First-principles data

TlPd₃H (space group #221) was studied in PBEsol, quasi-harmonic to first order, where its α_L (directional mean, 300 K, PBEsol) equals 17.1 ×10⁻⁶ K⁻¹, its PBEsol mean coefficient of linear thermal expansion (CLTE) between 300 and 1000 K equals 18.7 ×10⁻⁶ K⁻¹, its average Grüneisen parameter at 300 K (PBEsol) equals 2.92 and its (∂P/∂T)_V at 300 K from PBEsol equals 8.17 MPa/K.
B2 AuZn (space group Pm-3m) was studied in PBEsol, quasi-harmonic to first order, where its α_L (directional mean, 300 K, PBEsol) equals 23.4 ×10⁻⁶ K⁻¹, its average Grüneisen parameter at 300 K (PBEsol) equals 3.70 and its (∂P/∂T)_V at 300 K from PBEsol equals 9.81 MPa/K. In the lab, it shows a linear thermal expansion coefficient of 16.4 10⁻⁶/K (293 K).
TcSiP (space group #12) was studied in PBEsol, quasi-harmonic to first order, where its α_L (directional mean, 300 K, PBEsol) equals 5.8 ×10⁻⁶ K⁻¹, its PBEsol mean coefficient of linear thermal expansion (CLTE) between 300 and 1000 K equals 6.6 ×10⁻⁶ K⁻¹ and its average Grüneisen parameter at 300 K (PBEsol) equals 1.39.
AgLi₂Cl₃ (space group #164) was studied in PBEsol, quasi-harmonic to first order, where its α_L (directional mean, 300 K, PBEsol) equals 41.8 ×10⁻⁶ K⁻¹, its average Grüneisen parameter at 300 K (PBEsol) equals 2.08 and its (∂P/∂T)_V at 300 K from PBEsol equals 4.55 MPa/K.
Ir5Zn2GeB2 (space group P4/mbm) was studied in PBEsol, quasi-harmonic to first order, where its α_L (directional mean, 300 K, PBEsol) equals 9.2 ×10⁻⁶ K⁻¹, its PBEsol mean coefficient of linear thermal expansion (CLTE) between 300 and 1000 K equals 9.8 ×10⁻⁶ K⁻¹, its average Grüneisen parameter at 300 K (PBEsol) equals 2.45 and its (∂P/∂T)_V at 300 K from PBEsol equals 7.19 MPa/K.
PrPd2Hg4Tl3 (space group Amm2) was studied in PBEsol, quasi-harmonic to first order, where its α_L (directional mean, 300 K, PBEsol) equals 22.9 ×10⁻⁶ K⁻¹, its average Grüneisen parameter at 300 K (PBEsol) equals 2.38 and its (∂P/∂T)_V at 300 K from PBEsol equals 4.41 MPa/K.
AlB2 (space group P6/mmm) was studied in PBEsol, quasi-harmonic to first order, where its α_L (directional mean, 300 K, PBEsol) equals 9.7 ×10⁻⁶ K⁻¹, its PBEsol mean coefficient of linear thermal expansion (CLTE) between 300 and 1000 K equals 12.3 ×10⁻⁶ K⁻¹ and its average Grüneisen parameter at 300 K (PBEsol) equals 1.64.
Ba2Au3Ge5 (space group Ibam) was studied in PBEsol, quasi-harmonic to first order, where its α_L (directional mean, 300 K, PBEsol) equals 17.1 ×10⁻⁶ K⁻¹, its PBEsol mean coefficient of linear thermal expansion (CLTE) between 300 and 1000 K equals 17.6 ×10⁻⁶ K⁻¹, its average Grüneisen parameter at 300 K (PBEsol) equals 2.02 and its (∂P/∂T)_V at 300 K from PBEsol equals 3.71 MPa/K.
Ti₂MgCN₂ (space group #164) was studied in PBEsol, quasi-harmonic to first order, where its α_L (directional mean, 300 K, PBEsol) equals 8.5 ×10⁻⁶ K⁻¹, its PBEsol mean coefficient of linear thermal expansion (CLTE) between 300 and 1000 K equals 10.3 ×10⁻⁶ K⁻¹, its average Grüneisen parameter at 300 K (PBEsol) equals 1.85 and its (∂P/∂T)_V at 300 K from PBEsol equals 5.62 MPa/K.
NiDy₂As₂ (space group #166) was studied in PBEsol, quasi-harmonic to first order, where its α_L (directional mean, 300 K, PBEsol) equals 9.6 ×10⁻⁶ K⁻¹, its PBEsol mean coefficient of linear thermal expansion (CLTE) between 300 and 1000 K equals 10.0 ×10⁻⁶ K⁻¹, its average Grüneisen parameter at 300 K (PBEsol) equals 1.47 and its (∂P/∂T)_V at 300 K from PBEsol equals 2.94 MPa/K.
Pd₃Ba₂Ge₅ (space group #72) was studied in PBEsol, quasi-harmonic to first order, where its α_L (directional mean, 300 K, PBEsol) equals 16.3 ×10⁻⁶ K⁻¹, its PBEsol mean coefficient of linear thermal expansion (CLTE) between 300 and 1000 K equals 16.8 ×10⁻⁶ K⁻¹, its average Grüneisen parameter at 300 K (PBEsol) equals 1.96 and its (∂P/∂T)_V at 300 K from PBEsol equals 3.86 MPa/K.
Within PBEsol, quasi-harmonic to first order, BeMoB (space group #109) is found to have an α_L (directional mean, 300 K, PBEsol) of 6.5 ×10⁻⁶ K⁻¹, a PBEsol mean coefficient of linear thermal expansion (CLTE) between 300 and 1000 K of 8.3 ×10⁻⁶ K⁻¹ and an average Grüneisen parameter at 300 K (PBEsol) of 1.66.